Within HSE06, As on Hf's site in monoclinic HfO2 (P21/c) (charge 0, spin 1/2, about C1 symmetry, nucleus: O with 1 As at 1.79 Å and 2 Hf at 2.13 to 2.18 Å, 1.79 Å from the atom with the most spin) (remark: this charge is never the stable one) is found to have a p-orbital spin population in the atom's PAW sphere of 0.077 electrons.
Within HSE06, the (O_N–V_N) defect complex in w-aluminum nitride (charge -1, spin 1/2, about Cs symmetry, nucleus: N with 4 Al at 1.88 to 2.01 Å, 2.01 Å from the atom with the most spin, mean of 2 alike) is found to have a p-orbital spin population in the atom's PAW sphere of 0.019 electrons.